Computed values

Formula, Case, Theory, Remark, Result
Ru6 adsorbed on NH2-terminated α-cristobalite SiO2(101) with 4.9 groups per nm², "lowest-energy isomer identified, without surface reaction", r²SCAN+rVV10, "this method missed its lab check; may include a change of the surface itself; an atom lies within the surface; includes the cost of raising sunken adatoms to the surface; includes a change of depth between the clusters; the program warned about an electronic state; the surface is metastable, as it has a lower form", ΔE for detaching one adatom to infinite separation on the surface 2.78 eV
fluorinated m-HfO2(-111) (18.3 F/nm²), "one impact of a neutral 35 eV Ar atom, incident normally, aim point 0.1 Å from the uppermost atom, F, path passing F 1.8 Å above the top at 0.08 Å and Hf at the top at 0.69 Å, slab at 0 K", r²SCAN molecular dynamics, "not checked against measurements; one trajectory, not a mean", number of the slab's original bonds that stay broken between surviving atoms after relaxing 7; count of newly formed bonds among the remaining slab atoms after relaxation 6